Simulation summary

According to PBEsol, Ni$_{4}$Au$_{3}$ (C2/m) (cell parameters taken from Rh$_{3}$Ni$_{4}$) has a density of states within about 0.2 eV of the Fermi level of 1.424 states/eV per atom, a spin polarisation near the Fermi level of -58.81 % and a largest spin moment on one atom of 0.334 μB.
According to r2SCAN, Ba2Ni3PdP8 (P-4m2) has a formation energy of -0.75 eV per atom.
At the optB86b-vdW level, Ni$_{2}$FeAlC (P4/mmm) shows a magnetic moment of 0.20 μB per atom.
According to SevenNet-0 (machine-learned potential), BaCo6As2 (P4/mmm) (+2.4% biaxial strain in the (001) plane) has an energy relative to the unstrained cell of 5.484 meV/atom and a mean in-plane stress, positive in tension of 2.061 GPa.